B2 CoZr, neutral antisite Zr on the Co sublattice, 32 atoms/cell by PBEsol (remark: not the ground state) → N(E) within ~0.4 eV of E_F 1.078 states/eV per atom, spin polarization ratio near the Fermi energy 0.81 %
TaCr2 (Fd-3m), Re substituting for Ta, 1 in 8 by HSE06 → N(E) within ~0.4 eV of E_F 0.727 states/eV per atom